hybrid DFT (HSE06) run on α-quartz germanium dioxide (space group P3_121, trigonal), interstitial Hf atom, at the lowest point of the migration energy curve (remark: a rival form or path lies close; not checked against measurements) finished: relaxation volume (charge state +4, electron reservoir at the VBM) = -19.0 Å^3, V_rel (q = +4, EF = CBM) = 16.9 Å^3
G0W0@ωB97X-D3(BJ)//ωB97X-D3(BJ) run on gaseous GaCl(OiPr), name: chloro(isopropoxo)gallium (remark: not checked against measurements) finished: IE of occupied level 19, numbered from the top with degenerate levels merged = 22.8 eV, IE of occupied level 20, numbered from the top with degenerate levels merged = 24.5 eV, IE of occupied level 21, numbered from the top with degenerate levels merged = 24.5 eV, IE of occupied level 22, numbered from the top with degenerate levels merged = 24.7 eV, IE of occupied level 23, numbered from the top with degenerate levels merged = 26.9 eV, IE of occupied level 24, numbered from the top with degenerate levels merged = 26.9 eV
binary-encounter-Bethe (BEB) theory on G0W0 levels//ωB97X-D3(BJ) run on gaseous BaCl, name: barium monochloride (remark: not checked against measurements; too low, as an outer core shell is left out) finished: electron-impact total ionization cross section (TICS) at 8 eV = 2.65 Å², electron-impact total ionization cross section (TICS) at 10 eV = 3.75 Å², electron-impact total ionization cross section (TICS) at 12 eV = 5.10 Å², electron-impact total ionization cross section (TICS) at 15 eV = 6.88 Å², electron-impact total ionization cross section (TICS) at 20 eV = 8.66 Å², electron-impact total ionization cross section (TICS) at 30 eV = 10.1 Å²
rev-vdW-DF2 run on uncoated rutile-phase SnO2(110), ordered monolayer of the thiol C10H5F17S (R-SH → RS* + H*, R = 1H,1H,2H,2H-perfluorodecyl, H* on a surface anion), Γ = 1.86 molecules nm⁻², 2/cell (remark: sensitive to the slab's thickness) finished: number of gauche dihedrals in the tail chains = 0 per cell, average number of bonds to the surface = 1 per molecule, average S–Sn bond length (molecule–surface) = 2.51 Å